Computed values

Calculations on 2H-CuGaO2 (P63/mmc) with GGA-PBEsol yield an E_f of -1.38 eV atom⁻¹.
With r²SCAN, we obtain for ordered Ba0.5Ca0.5ZrO3 (I-42m) an E_f of -3.55 eV atom⁻¹.
Calculations on TiTaNb2Ni8 (R3m) with PET-OMat-S (machine-learned potential) yield an E_f of -0.24 eV atom⁻¹.
With GGA-PBEsol, we obtain for HfW (Pm-3m) an E_f of 0.18 eV atom⁻¹.